Au6ZnAl (P-6m2) by r2SCAN meta-GGA => unscreened plasma energy of free electrons 7.57 eV, least unscreened plasma energy over polarisations 6.93 eV, plasmonic quality −ε1/ε2 at 633 nm 2.4, sunlight absorbed by an opaque piece 22 %, daylight through a 10 nm film 50 %, width of hyperbolic range 0.00 eV
ScFePt6 (P4/mmm) by r2SCAN meta-GGA => unscreened plasma energy of free electrons 4.55 eV, least unscreened plasma energy over polarisations 4.12 eV, sunlight absorbed by an opaque piece 37 %, daylight through a 10 nm film 11 %, width of hyperbolic range 0.00 eV, mean interband ε2 from 800 to 2500 nm 37